First-principles data

Zr₂AlC (R3̄m), neutral Zr vacancy (V_Zr), 28-atom host supercell, chemical potentials taken from the elemental phases by r2SCAN → formation energy 5.4 eV
CoNi2Cu (P4/mmm), neutral Ni-on-Co antisite, 32-atom cell, from the pure elements by PBEsol → formation energy 0.1 eV
BaPdSbO₆ (P312), neutral Pd self-interstitial (Pdᵢ), 27-atom host supercell, chemical potentials taken from the elemental phases by r2SCAN+rVV10 → formation energy -2.6 eV
NaLiNb₂Se₄ (P3̄m1), neutral Nb self-interstitial (Nbᵢ), 32-atom host supercell, chemical potentials taken from the elemental phases by HSE06 (remark: doubtful: it includes the strain energy of another functional's geometry) → formation energy 4.2 eV
Ti5O (C2/c), neutral O interstitial, 36-atom cell, Ti-rich by HSE06 (remark: doubtful: it includes the strain energy of another functional's geometry) → formation energy 0.3 eV
PdAuO₂ (P6₃/mmc), neutral Au-on-Pd antisite defect (Au_Pd), 32-atom host supercell, chemical potentials taken from the elemental phases by rev-vdW-DF2 (remark: doubtful: it includes the strain energy of another functional's geometry) → formation energy 1.7 eV
In₂Se (P6₃/mmc), neutral In vacancy (V_In), In-rich environment, 24 atoms per supercell by optB88-vdW → formation energy 0.1 eV
Sr₅Cu₃ (Fmmm), neutral Cu vacancy (V_Cu) (9-fold site), Cu-rich environment, 32 atoms per supercell by r2SCAN+SOC (remark: doubtful: it includes the strain energy of another functional's geometry) → formation energy 0.5 eV
La₂Cu₃MnGe₄ (P4̄m2), neutral Mn-on-Ge antisite defect (Mn_Ge) (site 1 of 3), 30-atom host supercell, chemical potentials taken from the elemental phases by PET-OMat-S (machine-learned potential) → formation energy 1.2 eV
GaAl5As2Sb4 (P3m1), neutral As-on-Sb antisite (site 4 of 4), 48-atom cell, from the pure elements by PBEsol → formation energy -0.6 eV
BiNbO4 (I41/a), neutral Nb-on-Bi antisite, 24-atom cell, from the pure elements by PBEsol → formation energy -0.7 eV
CaRh₂Ge₂ (P4/nmm), neutral Rh vacancy (V_Rh) (4-fold site), 30-atom host supercell, chemical potentials taken from the elemental phases by vdW-DF2 (remark: doubtful: it includes the strain energy of another functional's geometry) → formation energy 0.6 eV